Within r2SCAN, hcp Ru (21-31) twin boundary, Pd segregant (one solute atom per 0.93 nm²) (remark: not checked against measurements; the host has moments that may be an artifact) is found to have a free-surface segregation energy from a substitutional site in bulk Ru (negative if bound) (solute at its most stable site on either fracture surface) of -1.45 eV.
interfacial Ta at coincident Ru(0001)/TaN(0001) (WC type, N-terminated) (one solute atom per 1.01 nm², matched at 16:13 surface cells, rotated by 13.9°, TaN strained by 2.2% and 2.2%) was studied in r2SCAN (remark: not checked against measurements; an idealized interface, with no sites tried inside the TaN; the fracture surfaces are metastable), where its free-surface segregation energy from a substitutional site in bulk Ru (negative if bound) (solute on the TaN fracture surface) equals -1.37 eV.